| Compound | Space group | System | Theory | Result |
|---|---|---|---|---|
| B2 ZrRu | Pm-3m | - | r2SCAN meta-GGA | crystallographic density D_x 9.22 g/cm³; E_coh per atom 6.71 eV atom⁻¹; density of states at the Fermi level 0.23 per eV per atom |
| As2 Be4 Mn2 Te3 | I-4m2 | - | r2SCAN meta-GGA | crystallographic density D_x 5.01 g/cm³; energy above the lowest-energy combination of other phases 43 meV atom⁻¹; E_coh per atom 3.49 eV atom⁻¹ |
| In1 La2 Ni2 | Pbam | - | r2SCAN meta-GGA | crystallographic density D_x 7.41 g/cm³; energy above the lowest-energy combination of other phases -8 meV atom⁻¹; E_coh per atom 4.36 eV atom⁻¹; density of states at the Fermi level 0.61 per eV per atom |
| CsCuSe | Cmcm | - | r2SCAN meta-GGA | crystallographic density D_x 4.39 g/cm³; energy above the lowest-energy combination of other phases 65 meV atom⁻¹; E_coh per atom 3.16 eV atom⁻¹ |
| Mg2MnH7 | P42nm | no spin | r2SCAN meta-GGA | crystallographic density D_x 2.52 g/cm³; E_coh per atom 2.52 eV atom⁻¹ |
| Al3 Ba2 Si4 Zn1 | P-4m2 | treated as non-magnetic | r2SCAN meta-GGA | crystallographic density D_x 3.90 g/cm³; E_coh per atom 3.81 eV atom⁻¹; density of states at the Fermi level 0.32 per eV per atom |
| Br2 I4 Mo1 Y1 | C2 | - | r2SCAN+rVV10 | crystallographic density D_x 3.67 g/cm³; E_coh per atom 3.48 eV atom⁻¹ |
| CsGaS2-mC16 | C2/c | - | r2SCAN+rVV10 | crystallographic density D_x 3.67 g/cm³; energy above the lowest-energy combination of other phases 27 meV atom⁻¹; E_coh per atom 3.73 eV atom⁻¹ |
| Ca1 Cs4 F12 Ni3 | R-3m | - | r2SCAN meta-GGA | crystallographic density D_x 4.84 g/cm³; energy above the lowest-energy combination of other phases -12 meV atom⁻¹; E_coh per atom 4.36 eV atom⁻¹ |
| Cs3AuBr2 | Immm | - | r2SCAN+rVV10 | crystallographic density D_x 4.49 g/cm³; energy above the lowest-energy combination of other phases 65 meV atom⁻¹; E_coh per atom 2.93 eV atom⁻¹ |
| Ag3 Al2 Ba1 | P6/mmm | - | r2SCAN meta-GGA | crystallographic density D_x 6.52 g/cm³; E_coh per atom 3.15 eV atom⁻¹; density of states at the Fermi level 0.59 per eV per atom |
| Cr2 Cs1 O1 S2 | Pmma | - | r2SCAN+rVV10 | crystallographic density D_x 4.53 g/cm³; energy above the lowest-energy combination of other phases 2 meV atom⁻¹; E_coh per atom 4.39 eV atom⁻¹; density of states at the Fermi level 0.22 per eV per atom |